First-principles data

We ran rVV10 on Zr$_{2}$Rh$_{4}$AlPb in No. 166 and found that its formation energy is -0.7 eV/atom.